Ga1 La1 Se2 (P21) | r²SCAN (remark: without LO-TO splitting) | highest-frequency Γ mode without LO–TO splitting: 223 1/cm